[transition-state theory on rev-vdW-DF2//r2SCAN+rVV10 (no better than guessing on published processes)] bare Cu(111) surface relative to amorphous TiO2 with 4.1 OH nm⁻², initial uptake of HfCl4 after the inhibitor trimethoxy(propyl)silane (100 Pa; a layer with a one-molecule gap in each cell wherever it stays), precursor at 10 Pa (remark: this method missed its lab check on sticking probabilities; first steps on ideal surfaces, not a film's selectivity; one patch of a glass that a learned potential made; the limits are for a further step that takes 1 s or no time; this approach missed its lab check on selectivity; uptake on TiO2 may be too high): lower limit of log10 of the uptake rate on Cu(111) over that on TiO2 (150 °C) = -8.8, lower limit of log10 of the uptake rate on Cu(111) over that on TiO2 (250 °C) = -10.2, upper limit of log10 of the uptake rate on Cu(111) over that on TiO2 (150 °C) = 0.0, upper limit of log10 of the uptake rate on Cu(111) over that on TiO2 (250 °C) = 0.0